First-principles data

| Formula | System | Theory | Remark | Result |
|---|---|---|---|---|
| a-SiO$_2$ in the dried state (surface concentration of free OH: 1.4/nm²) with Si sites that are strained and exposed | reaction [C6H5N]H* + Ru(EtCp)2 → [C6H5N]Ru(EtCp)* + EtCpH (Ru(EtCp)2 = bis(ethylcyclopentadienyl)ruthenium) at a full inhibitor layer of aniline (bound by aniline → C6H6N* + H*; 1.4 per nm²), surface cell area 1.45 nm², p = 10 Pa | transition-state theory on r2SCAN+rVV10 | not checked against measurements; one patch of a glass that a learned potential made; the slab has a lower form; with estimated vibrations | log10 k in s⁻¹ for the product desorption step at 250 °C 12.0; log10 of the reaction probability at 250 °C -26.5 |
| bare TiN(100) | reaction C4H7O2* + H2 → nPrCOOH + H* at a full inhibitor layer of butanoic acid (bound by nPrCOOH → C4H7O2* + ½ H2; 5.6 per nm²), 1.78 nm² cell | rev-vdW-DF2//r2SCAN+rVV10 | r2SCAN+rVV10 missed its lab check on layers' densities and losses; other bonds change too | surface reaction barrier starting from the adsorbed state 2.49 eV; apparent activation energy relative to the separated reactants 2.44 eV; reaction energy from the separated reactants to the adsorbed products 1.32 eV; E(separated products) − E(separated reactants) 2.58 eV; energy of desorption of the volatile product 1.27 eV |
| amorphous HfO$_2$ surface bearing 6.7 OH groups per nm² | reaction [C6H5N]H* + ZrCp(NMe2)3 → [C6H5N]Zr(C5H5)(NMe2)2* + HNMe2 (ZrCp(NMe2)3 = (cyclopentadienyl)tris(dimethylamido)zirconium) at a full inhibitor layer of aniline (bound by aniline + OH* → C6H6N* + H2O; 4.2 per nm²), surface cell area 1.19 nm², p = 10 Pa | transition-state theory on r2SCAN+rVV10 | not checked against measurements; from a constrained structure, not a true saddle; one patch of a glass that a learned potential made; with estimated vibrations | log10 of the pre-exponential factor for the reaction from the adsorbed state in s⁻¹ at 250 °C 9.7; decadic logarithm of the rate coefficient in s⁻¹ for reaction out of the adsorbed state at 250 °C -23.3 |
| bare β-Mo2N(001) | reaction SiMe3(NMe2) → C5H14NSi* + H* (by C-H scission, on the surface's metal atoms; SiMe3(NMe2) = (dimethylamino)trimethylsilane), 1.44 nm² of surface per supercell | RPBE//r2SCAN+rVV10 | r2SCAN+rVV10 missed its lab check on barriers; its electronic state is in doubt; r2SCAN+rVV10's magnetism here may be an artefact; the slab has a lower form | surface reaction barrier starting from the adsorbed state 0.69 eV; apparent activation energy relative to the separated reactants 1.21 eV |
| hydroxylated m-ZrO$_2$($\bar{1}$11) slab carrying 4.5 bridging OH per nm² | reaction O-H* + Ru(cymene)(chd) → O-Ru(chd)(cymene·H)* (Ru(cymene)(chd) = (1,3-cyclohexadiene)(p-cymene)ruthenium), 1.33 nm² of surface per supercell | r2SCAN+rVV10 | - | d_H-C (new bond, product state) 1.10 angstrom; d_Ru-O (new bond, product state) 2.39 angstrom |
| native cobalt oxide, modelled as wurtzite CoO(0001) with 5.7 bridging OH/nm² | H2O adsorbed on a full inhibitor layer of butanethiol (bound by BuSH + OH* → C4H9S* + H2O; 5.7 per nm²), 1.40 nm² of surface per supercell | r2SCAN+rVV10 | this method missed its lab check on layers' densities and losses; includes a rearrangement of the surface | non-dissociative adsorption energy (negative if bound) -0.20 eV |
| bare Ru(0001) surface | reaction [C6H5N]H* + Rh(acac)3 → [C6H5N]Rh(acac)2* + Hacac (Rh(acac)3 = tris(acetylacetonato)rhodium) at a full inhibitor layer of aniline (bound by aniline → C6H6N* + ½ H2; 1.9 per nm²), 1.57 nm² of surface per supercell | r2SCAN+rVV10 | - | q$_{Bader}$ of the reacting N atom at the transition state -1.07 e; q$_{Bader}$ of the reacting H atom at the transition state 0.64 e; q$_{Bader}$ of the reacting Rh atom at the transition state 1.38 e; q$_{Bader}$ of the reacting O atom at the transition state -1.20 e |
| amorphous Al$_2$O$_3$ surface bearing 7.2 OH groups per nm² | reaction O-H* + SiHCl3 → O-SiCl3* + H2, surface cell area 1.11 nm², p = 10 Pa | transition-state theory on r2SCAN+rVV10 | this method missed its lab check on sticking probabilities; a higher saddle may lie on the way; includes a surface proton's move; one patch of a glass that a learned potential made; other bonds change too; the slab has a lower form | base-10 logarithm of the per-site net rate in s⁻¹ at 150 °C, assuming no competing reactions 3.0; base-10 logarithm of the per-site net rate in s⁻¹ at 250 °C, assuming no competing reactions 2.1; base-10 logarithm of the per-site net rate in s⁻¹ at 350 °C, assuming no competing reactions 1.6; base-10 logarithm of the per-site net rate in s⁻¹ at 450 °C, assuming no competing reactions 1.2 |
| amorphous Ta2O5 with 4.7 OH per nm², carrying the product of O-H* + MoOCl4 → O-MoOCl3* + HCl | reaction MoOCl3* + H2 → MoHOCl2* + HCl, 1.27 nm² cell | rev-vdW-DF2//r2SCAN+rVV10 | not checked against measurements; a lower path may exist; one patch of a glass that a learned potential made; the precursor's own reaction is doubtful; the slab has a lower form | surface reaction barrier starting from the adsorbed state 1.01 eV; apparent activation energy relative to the separated reactants 0.93 eV |
| bare TiC(100) | Mo(CO)6 adsorbed, 1.21 nm² cell | optB88-vdW//r2SCAN+rVV10 | not checked against measurements | non-dissociative adsorption energy (negative if bound) -1.19 eV |
| bare Mo(110) surface | reaction [C4H7O]* + MoF6 → F* + [C4H7O]MoF5* at a full inhibitor layer of butanal (bound by butanal → C4H7O* + ½ H2; 5.9 per nm²), 1.54 nm² of surface per supercell | optB88-vdW//r2SCAN+rVV10 | not checked against measurements; other bonds change too | reaction energy from the separated reactants to the adsorbed products -0.80 eV |
| bare Cu(111) surface | reaction Ru(EtCp)2 → C14H17Ru* + H* (by C-H scission; Ru(EtCp)2 = bis(ethylcyclopentadienyl)ruthenium) at a full inhibitor layer of (dimethylamino)dimethyl(octyl)silane (bound by SiMe2(nOct)(NMe2) → SiC12H28N* + ½ H2; 1.3 per nm²), 1.48 nm² of surface per supercell | r2SCAN+rVV10 | an unconfirmed saddle; the inhibitors move aside, over an unknown barrier | q$_{Bader}$ of the reacting C atom at the transition state -0.31 e; q$_{Bader}$ of the reacting H atom at the transition state -0.10 e |